clean (001) surface of C54-type TiSi2, reaction C6H6N* + H2 → aniline + H* at a full inhibitor layer of aniline (bound by aniline → C6H6N* + H*; 4.5 per nm²), in-plane cell area 1.57 nm²
functional: rev-vdW-DF2//r2SCAN+rVV10
remark: r2SCAN+rVV10 missed its lab check on layers' densities and losses; the slab has a lower form
surface reaction barrier starting from the adsorbed state: 0.99 eV
ΔE‡ relative to the separated reactants: 0.85 eV

methylated a-SiO2 (SiOCH model) with 2.8 Si-CH3 and 1.4 OH per nm², reaction O-H* + Ir(MeCp)(chd) → O-Ir(chd)* + MeCpH (Ir(MeCp)(chd) = (1,3-cyclohexadiene)(methylcyclopentadienyl)iridium), in-plane cell area 1.45 nm²
functional: ωB97M-V//r2SCAN+rVV10
remark: r2SCAN+rVV10 missed its lab check on barriers; one patch of a glass that a learned potential made; the slab may have a lower form
surface reaction barrier starting from the adsorbed state: 1.90 eV
ΔE‡ relative to the separated reactants: 1.01 eV

clean amorphous HfO2, reaction Mo(CO)6 → Mo(CO)5* + CO, in-plane cell area 1.19 nm²
functional: r2SCAN+rVV10
remark: this method missed its lab check on barriers; one patch of a glass that a learned potential made
surface reaction barrier starting from the adsorbed state: 0.93 eV
ΔE‡ relative to the separated reactants: -0.24 eV

bare Ru(0001), reaction C4H11O3Si* + H2 → Si(nBu)(OH)3 + H* at a full inhibitor layer of butyltrihydroxysilane (bound by Si(nBu)(OH)3 → SiC4H11O3* + ½ H2; 5.1 per nm²), 1.57 nm² cell
functional: RPBE//r2SCAN+rVV10
remark: r2SCAN+rVV10 missed its lab check on layers' densities and losses
surface reaction barrier starting from the adsorbed state: 0.63 eV
ΔE‡ relative to the separated reactants: 0.99 eV

bare TiN(100), reaction [C5H8N]* + Ru(tmm)(CO)3 → [C5H8N]Ru(tmm)(CO)2* + CO (Ru(tmm)(CO)3 = tricarbonyl(trimethylenemethane)ruthenium) at a full inhibitor layer of pentanenitrile (bound by BuCN → C5H8N* + ½ H2; 2.8 per nm²), 1.78 nm² cell
functional: r2SCAN+rVV10
remark: not checked against measurements; its electronic state is in doubt
surface reaction barrier starting from the adsorbed state: 1.89 eV

disordered RuO2 layer on Ru(0001), with 3.8 OH per nm² (a model of ruthenium's native oxide), reaction O-H* + HfCp2Cl2 → O-Hf(C5H5)2Cl* + HCl (HfCp2Cl2 = dichlorobis(cyclopentadienyl)hafnium), 1.57 nm² cell
functional: r2SCAN+rVV10
remark: this method missed its lab check on barriers; a lower path may exist; includes a rearrangement of the surface; one patch of a glass that a learned potential made
surface reaction barrier starting from the adsorbed state: 0.78 eV

amorphous TiO2 with 4.1 OH per nm², carrying the product of O-H* + MoO2Br2 → O-MoO2Br* + HBr, reaction MoO2Br* + H2 → MoHO2* + HBr, in-plane cell area 1.46 nm²
functional: optB88-vdW//r2SCAN+rVV10
remark: not checked against measurements; one patch of a glass that a learned potential made; the precursor's own reaction is doubtful
surface reaction barrier starting from the adsorbed state: 1.25 eV
ΔE‡ relative to the separated reactants: 1.13 eV
E(adsorbed products) − E(separated reactants): 0.78 eV
energy of the separated products relative to the separated reactants: 1.25 eV
by-product desorption energy: 0.46 eV

amorphous WO3 with 4.1 OH per nm² (a model of tungsten's native oxide), carrying the product of O-H* + MoCp2H2 → O-MoH2(C5H5)* + CpH, reaction MoH2(C5H5)* + H2 → MoH3(C5H5)* + H* (with that H on an atom that held the fragment), in-plane cell area 1.46 nm²
functional: HSE06-D3(BJ)//r2SCAN+rVV10
remark: not checked against measurements; a higher saddle may lie on the way; an unconfirmed saddle; its electronic state is in doubt; one patch of a glass that a learned potential made
surface reaction barrier starting from the adsorbed state: 0.80 eV
ΔE‡ relative to the separated reactants: 0.66 eV

clean (110) facet of Mo, reaction C3H4F3S* → C3H3F3 + SH* at a full inhibitor layer of CF3C2H4SH (bound by CF3C2H4SH → C3H4SF3* + ½ H2; 5.9 per nm²), in-plane cell area 1.54 nm²
functional: RPBE//r2SCAN+rVV10
remark: r2SCAN+rVV10 missed its lab check on layers' densities and losses; from a constrained structure, not a true saddle; the products lie above the transition state; the saddle may be that of another motion
energy barrier: 1.80 eV

amorphous MoO3 with 4.1 OH per nm² (a model of molybdenum's native oxide), carrying the product of O-H* + Ru(tmm)(CO)3 → O-Ru(CO)3(tmm·H)*, reaction Ru(CO)3(tmm·H)* + H2 → RuH(CO)3(tmm·H)* + H* (with that H on an atom that held the fragment), in-plane cell area 1.46 nm²
functional: rev-vdW-DF2//r2SCAN+rVV10
remark: not checked against measurements; a lower path may exist; one patch of a glass that a learned potential made; the path was followed in a higher electronic state
surface reaction barrier starting from the adsorbed state: 1.89 eV
ΔE‡ relative to the separated reactants: 1.66 eV

bare W(110), reaction C5H14NSi* + H2 → SiMe3(NMe2) + H* at a full inhibitor layer of (dimethylamino)trimethylsilane (bound by SiMe3(NMe2) → SiC5H14N* + ½ H2; 2.0 per nm²), 1.48 nm² cell
functional: optB88-vdW//r2SCAN+rVV10
remark: r2SCAN+rVV10 missed its lab check on layers' densities and losses; the saddle may be that of another motion
surface reaction barrier starting from the adsorbed state: 0.29 eV
ΔE‡ relative to the separated reactants: 0.22 eV
maximum barrier from a local minimum on the reaction path: 1.42 eV

bare cubic TaN(100), distorted, reaction [C6H5N]H* + MoO2Cl2 → [C6H5N]MoO2Cl* + HCl at a full inhibitor layer of aniline (bound by aniline → C6H6N* + ½ H2; 3.9 per nm²), in-plane cell area 1.54 nm²
functional: optB88-vdW//r2SCAN+rVV10
remark: not checked against measurements; from a constrained structure, not a true saddle; its electronic state is in doubt; the adsorbed precursor is ionized, so this holds only at about one per cell; the ideal slab's distortion is peculiar to this cell
surface reaction barrier starting from the adsorbed state: 2.79 eV

amorphous Ta2O5 surface with 4.7 OH per nm², after dissociative adsorption Ru(chd)(CO)3 → Ru(chd)(CO)2* + CO, reaction Ru(chd)(CO)2* + H2 → Ru(chd)(CO)2(H2) (which leaves the surface), in-plane cell area 1.27 nm²
functional: optB88-vdW//r2SCAN+rVV10
remark: not checked against measurements; one patch of a glass that a learned potential made; the precursor's own reaction is doubtful; the saddle may be that of another motion; the slab has a lower form
surface reaction barrier starting from the adsorbed state: 0.54 eV
ΔE‡ relative to the separated reactants: 0.43 eV

bare Si0.5Ge0.5(100), with buckled dimers (p(2×2)), reaction Si3H8 → SiH2(SiH3)* + SiH3*, 1.22 nm² cell
functional: r2SCAN+rVV10
remark: this method missed its lab check on barriers; a higher saddle may lie on the way; a lower path may exist; an unconfirmed saddle; one random arrangement of the alloy
surface reaction barrier starting from the adsorbed state: 0.21 eV
ΔE‡ relative to the separated reactants: -0.57 eV

clean (111) facet of Rh, reaction Ru(EtCp)2 → C14H17Ru* + H* (by C-H scission; Ru(EtCp)2 = bis(ethylcyclopentadienyl)ruthenium), in-plane cell area 0.99 nm²
functional: RPBE//r2SCAN+rVV10
remark: r2SCAN+rVV10 missed its lab check on barriers; a higher saddle may lie on the way; crowded by its periodic images; its electronic state is in doubt; r2SCAN+rVV10's magnetism here may be an artefact; the adsorbed molecule has a nearly broken bond
surface reaction barrier starting from the adsorbed state: 0.88 eV

hydroxylated monoclinic ZrO2(-111), with 4.5 bridging OH per nm², carrying the product of O-H* + Ru(EtCp)(dmpd) → O-Ru(EtCp)* + Hdmpd, reaction Ru(EtCp)* + H2 → RuH(EtCp)* + H* (with that H on an atom that held the fragment), in-plane cell area 1.33 nm²
functional: r2SCAN+rVV10
remark: not checked against measurements; a barrierless path may exist; includes a rearrangement of the surface; the adsorbed and transition states count from slightly different forms of the surface; the reference surface relaxed to a lower form; the surface rearranged as it relaxed
surface reaction barrier starting from the adsorbed state: 0.36 eV

Si(100)-(2×1), with one NH2 and one H on each dimer, and every NH2 on the same side of the row, reaction N-H* + MoO2Cl2 → N-MoO2Cl* + HCl, 1.18 nm² cell
functional: rev-vdW-DF2//r2SCAN+rVV10
remark: r2SCAN+rVV10 missed its lab check on barriers
surface reaction barrier starting from the adsorbed state: 0.48 eV
ΔE‡ relative to the separated reactants: -0.60 eV

β-Si3N4(0001) with 6.0 OH and 6.0 NH per nm², carrying the product of O-H* + Mo(MeCp)(CO)2(NO) → O-Mo(CO)2(NO)* + MeCpH, reaction Mo(CO)2(NO)* + H2 → MoH(CO)2(NO)* + H* (with that H on an atom that held the fragment), in-plane cell area 1.50 nm²
functional: optB88-vdW//r2SCAN+rVV10
remark: not checked against measurements; the precursor's own reaction is doubtful; the slab has a lower form
surface reaction barrier starting from the adsorbed state: 1.20 eV
ΔE‡ relative to the separated reactants: 1.00 eV
E(adsorbed products) − E(separated reactants): 0.67 eV

clean (100) facet of Cu, reaction Ru(EtCp)2 → C14H17Ru* + H* (by C-H scission; Ru(EtCp)2 = bis(ethylcyclopentadienyl)ruthenium) at a full inhibitor layer of butanethiol (bound by BuSH → C4H9S* + ½ H2; 5.9 per nm²), less one molecule per cell,, in-plane cell area 1.01 nm²
functional: optB88-vdW//r2SCAN+rVV10
remark: not checked against measurements; a higher saddle may lie on the way; crowded by its periodic images; the reference layer relaxed to a lower form
surface reaction barrier starting from the adsorbed state: 2.42 eV

amorphous Si2N2O (1.7 NH2/nm², 3.4 OH/nm², 3.4 NH/nm²), reaction O-H* + Ru(PhEt)(Et-chd) → O-Ru(Et-chd)(PhEt·H)* (Ru(PhEt)(Et-chd) = (1-ethyl-1,4-cyclohexadiene)(ethylbenzene)ruthenium), in-plane cell area 1.18 nm²
functional: ωB97M-V//r2SCAN+rVV10
remark: r2SCAN+rVV10 missed its lab check on barriers; a higher saddle may lie on the way; a lower path may exist; an unconfirmed saddle; crowded by its periodic images; its edge-sharing tetrahedra may be unusually reactive; one patch of a glass that a learned potential made; the slab has a lower form
surface reaction barrier starting from the adsorbed state: 1.97 eV
ΔE‡ relative to the separated reactants: 0.84 eV

hydroxylated w-ZnO(0001) with 5.6 bridging OH nm⁻², reaction O-H* + Ru(dmbd)(CO)3 → O-Ru(CO)3(dmbd·H)* (Ru(dmbd)(CO)3 = tricarbonyl(2,3-dimethylbutadiene)ruthenium), in-plane cell area 1.08 nm²
functional: optB88-vdW//r2SCAN+rVV10
remark: r2SCAN+rVV10 missed its lab check on barriers; a lower path may exist; a lower, reacted state exists; the polar slab has an unscreened field
surface reaction barrier starting from the adsorbed state: 1.61 eV

bare WC(0001), ending in W, reaction Ru(dmbd)(CO)3 → Ru(dmbd)(CO)2* + CO* (Ru(dmbd)(CO)3 = tricarbonyl(2,3-dimethylbutadiene)ruthenium), 0.88 nm² cell
functional: optB88-vdW//r2SCAN+rVV10
remark: r2SCAN+rVV10 missed its lab check on barriers; a lower path may exist; other bonds change too
surface reaction barrier starting from the adsorbed state: 0.69 eV
ΔE‡ relative to the separated reactants: -4.30 eV

wurtzite CoO(0001) with 5.7 bridging OH per nm² (a model of cobalt's native oxide), carrying the product of Ru(EtCp)2 → C14H17Ru* + H* (by C-H scission, and then H2O leaves to the gas, taking the surface's OH with it), reaction Ru(EtCp)(C7H8)* + H2 → RuH(C7H8)* + EtCpH, in-plane cell area 1.40 nm²
functional: optB88-vdW//r2SCAN+rVV10
remark: not checked against measurements; a higher saddle may lie on the way; a lower path may exist; a spin crossing wasn't calculated; the precursor's own reaction is doubtful; this method nearly closes the oxide's gap
surface reaction barrier starting from the adsorbed state: 1.35 eV
ΔE‡ relative to the separated reactants: 1.22 eV